Calculated properties

tetragonal Hf$_3$CN$_2$ [#139], (110) slab, film 11.4 angstroms in thickness; rev-vdW-DF2; DOS within ~0.2 eV of E$_F$ 0.242 states/eV per atom
SnGe [F-43m]; DFT (r2SCAN); S-wave velocity of the polycrystalline material 2.545 km/s; Debye temperature from elastic constants 273.9 K
orthorhombic Si$_5$C$_3$Ge$_2$ [#44]; MS2; DOS within ~0.4 eV of E$_F$ 0.145 states/eV per atom
orthorhombic Ti$_2$GaAl [#65], neutral aluminum monovacancy, 32-atom supercell at +0.75% (100) epitaxial strain, {100} in tetragonal indexing; DFT (PBEsol); average displacement of first-nearest-neighbor atoms away from the defect site -0.011 Å; largest atomic shift in the host crystal 0.049 Å
AuI [P42/ncm]; PBE+D3(BJ); calculated minimum vertical band gap 1.552 eV
disodium selenide, thin (110)-oriented layer, thickness ≈ 10 Å, Ag substituted for the outermost Na; DFT (PBEsol); conduction band minimum below the vacuum level 5.08 eV
HfTi2 [C2/m], (100) surface, 15.9 Å film; DFT (PBE); specific surface energy 2.06 J m⁻²
cubic Sn$_3$PbTe$_4$ [#221]; r2SCAN+rVV10; enthalpy of formation -0.33 eV atom⁻¹
GaAl2P3 [P3m1]; DFT (PBEsol); incompressibility 86 GPa
Pt$_4$SeS$_7$, bromine-on-sulfur substitution (site 1 of 3) in a sheet, 1 in every 21 substituted; LAK (remark: doubtful); electron work function 4.93 eV
hexagonal In$_2$SeS [#187], tellurium-on-selenium substitution, 1 in every 8 substituted; PBE+D3(BJ); substitution energy E$_{sub}$ 0.60 eV
fluorite-type Al$_2$Cu; DFT (PBEsol); enthalpy of formation -0.18 eV atom⁻¹; vs lab value: Al2Cu (I4/mcm): formation enthalpy -9.75 kcal/mol, or -0.141 eV/atom (298 K)
hexagonal manganese bismuthide [#194], (10$\bar{1}$0) slab, film 14.6 angstroms in thickness; DFT (PBEsol); electron work function 4.35 eV
AuCuSn$_2$, thin (10$\bar{1}$0)-oriented layer, thickness ≈ 7 Å, In substituted for the outermost Sn; DFT (PBEsol); average nearest-neighbour interatomic distance 2.626 Å; vertical distance between the top and bottom atoms 5.489 Å; shortest interatomic distance between a substituted site and the remainder of the film 2.621 Å
Sn2SiGe3 [Cm]; DFT (PBE); DOS within ~0.4 eV of E$_F$ 0.070 states/eV per atom; ΔH$_{mix}$ relative to SnSi$_2$ (C2/m) and SnGe$_2$ (C2/m) 9.765 meV/atom
tetragonal ceric oxide [#141], neutral cerium monovacancy, in the cerium-rich limit, using a cell of 30 atoms; SevenNet-l3i5 (machine-learned potential); E$_f$ 16.32 eV
rhombohedral SnSi$_4$C$_3$Ge$_2$ [#160]; DFT (PBEsol) (remark: doubtful: it includes the strain energy of another functional's geometry); enthalpy of formation 0.41 eV atom⁻¹
monoclinic Ni$_2$GeSi [#4]; DFT (PBEsol); lattice parameter a 4.581 Å; unit cell dimension b 4.527 Å; c-axis lattice parameter 4.602 Å; mass density 7.593 g/cm³; average nearest-neighbour interatomic distance 2.362 Å; interaxial angle β in the conventional cell 91.32 deg
hexagonal InGaSSe [#186], 2D sheet, layer count 1; HSE06@PBE (remark: doubtful); conduction band minimum below the vacuum level 4.21 eV
monoclinic TaNbP$_2$ [#8], neutral niobium monovacancy (site 1 of 2), 24-atom supercell, referenced to the pure elements; DFT (PBE); E$_f$ 4.56 eV
YScSi2O7 [C2], neutral Si vacancy, 33-atom cell; DFT (r2SCAN) (remark: doubtful: the run may have ended in a false, metastable or unconverged electronic or spin state); total magnetization of the cell 4 Bohr magnetons; maximum atom-resolved spin moment 1.302 Bohr magnetons
triclinic Y$_2$TaNbO$_8$ [#1]; DFT (PBEsol); calculated band gap 2.83 eV
tetragonal niobium(III) nitride [#109], (110) slab, film 5.1 angstroms in thickness; TPSS; calculated band gap 0.19 eV; vs lab value: bulk NbN (phase not stated): band gap 0 eV (a metal, no gap)
trigonal Sn$_2$S$_2$SeTe [#156], neutral selenium monovacancy, 24-atom supercell, referenced to the pure elements; DFT (LDA) (remark: doubtful: it includes the strain energy of another functional's geometry); E$_f$ 1.44 eV